Simulation summary

RbNaLiAsCl6 (R3)
functional: LDA
remark: doubtful: it includes the strain energy of another functional's geometry
energy of mixing from RbLi2AsCl6 and RbNa2AsCl6 in the R-3 structure: 5.109 meV/atom